First-principles data

crystal & symmetry & system & method & mean radial displacement of the defect's first coordination shell (positive outward) [Å] & maximum host-atom displacement Δr$_{max}$ [Å] \\
\hline
gallium aluminum arsenide (Ga$_{5}$Al$_{2}$As$_{7}$) & Cm & neutral gallium vacancy ($\mathrm{V_{Ga}}$) (site 4 of 5), 42-atom cell & PBEsol & -0.254 & 0.309 \\
A-type Y2O3 & P-3m1 & neutral Y vacancy, under +1% of biaxial strain in the (0001) plane, 30-atom cell & PBE & 0.206 & 0.330 \\
WMo2Ge6 & C2/m & neutral W-on-Ge antisite (next to 5 Ge, 3 Mo and 2 W), 27-atom cell & PBEsol & -0.018 & 0.095 \\
tantalum niobium oxide (Ta$_{3}$NbO$_{10}$) & Pm & neutral niobium-on-tantalum antisite ($\mathrm{Nb_{Ta}}$) (site 3 of 3), 28-atom cell & PBEsol & 0.001 & 0.027 \\
MgCNi$_{3}$ & Pm$\bar{3}$m & neutral nickel-on-magnesium antisite ($\mathrm{Ni_{Mg}}$), 35-atom cell & PBE & -0.100 & 0.110 \\
Ti$_{8}$Si$_{7}$Ge & P2/m & neutral silicon vacancy ($\mathrm{V_{Si}}$) (site 3 of 5), 32-atom cell & PBE & -0.019 & 0.071 \\
SrSe2 & I4/mcm & neutral Se vacancy, 24-atom cell & PBEsol & -1.156 & 1.156 \\
Ga3P2Sb & I-4m2 & neutral Sb-on-P antisite, 30-atom cell & PBEsol & 0.208 & 0.250 \\
GeSi$_{5}$N$_{8}$ & I$\bar{4}$ & neutral germanium-on-silicon antisite ($\mathrm{Ge_{Si}}$) (site 2 of 2), 28-atom cell & PBEsol & 0.089 & 0.090 \\
Al$_{3}$AsSb$_{2}$ & Cm & neutral antimony-on-aluminum antisite ($\mathrm{Sb_{Al}}$) (next to 1 As and 3 Sb), 30-atom cell & PBEsol & 0.261 & 0.362 \\
half-Heusler ScNiSb & F-43m & neutral Sc-on-Ni antisite, 24-atom cell & PBEsol & 0.163 & 0.259 \\
GaAl$_{3}$P$_{2}$As$_{2}$ & Pm & neutral arsenic-on-phosphorus antisite ($\mathrm{As_{P}}$) (next to 3 Al and 1 Ga), 32-atom cell & PBE & 0.067 & 0.069 \\
TaSbO5 & Amm2 & neutral Ta vacancy, 28-atom cell & PBEsol & 0.070 & 0.714 \\
Ga2AlN3 & I-4m2 & neutral Ga-on-Al antisite, 30-atom cell & PBEsol & 0.048 & 0.048 \\
In2SbBi & R3m & neutral Bi vacancy, under +0.8% of biaxial strain in the (0001) plane ({111} on the underlying cubic axes), 28-atom cell & PBEsol & -0.354 & 0.685 \\
AlB$_{5}$N$_{3}$P$_{3}$ & Cm & neutral nitrogen-on-phosphorus antisite ($\mathrm{N_{P}}$) (site 2 of 3), 36-atom cell & PBE+D3(BJ) & -0.243 & 0.355 \\